Simulation summary

1. cubic MoVNb2 (110) in F-43m, 6.7 Å film: vdW-DF3-opt1 (remark: doubtful: it includes the strain energy of another functional's geometry) surface energy 2.65 J/m²
2. monoclinic Pb4MgSe5 (010) in C2/m, 8.4 Å film: GGA-PBEsol surface energy 0.37 J/m²